Computed values

## m-HfO2, calcium-nitrogen pair (Ca_Hf–N_O), charge +1, spin 1, on the O site with 3 Hf at a mean 2.08 Å, about C1 symmetry, nucleus: N with 1 O at 1.26 Å, 2 Hf at 2.30 to 2.93 Å and 1 Ca at 2.37 Å, part of the defect and with the most spin
HSE06 results
p-orbital spin population in the atom's PAW sphere: 0.905 electrons